| crystal | case | method | remark | ¹⁷O quadrupole coupling constant (C_Q) [MHz] |
|---|---|---|---|---|
| reduced-density amorphous InGaZnO₄ (ρ = 5.24 g cm⁻³) | O atom (bonded to 2 Ga and 1 Zn; 3.88 Å from the defect) at an O vacancy holding one H (charge +1; as H on metal; the missing O was bonded to 2 Ga and 1 Zn; nearest metals Ga at 1.7 Å, Ga at 1.8 Å, Zn at 3.4 Å, Ga at 3.9 Å and In at 3.9 Å) | LAK on r²SCAN geometries | such values missed their lab check; a learned potential made the glass | 4.96 |